Computed values

Crystal & Case & Method & Remark & lg(k_fwd/s⁻¹) at 200 °C & lg(k_fwd/s⁻¹) at 300 °C & lg(k_fwd/s⁻¹) at 400 °C \\
\hline
surface reaction WOCl₄_ad → WOCl₃_ad + Cl_ad on Si-terminated WSi₂(112) (tetragonal phase) in the presence of 5.6 coadsorbed I per nm² & slab cell with a surface area of 1.24 nm² & harmonic transition-state theory on RPBE//rev-vdW-DF2 & the surface itself rearranges; the layer rearranges into a higher form than its reference, and a lower one may exist; the layer has a lower arrangement that the search missed; the barrier may be too high, as the path starts above the reactants' lowest state; the saddle has no imaginary mode on a rigid slab; may include a further rebuilding of the surface; may be too fast, as any rise to the separated fragments isn't counted; the reactant is unbound in this method, so this means little & 2.0 & 3.7 & 5.0 \\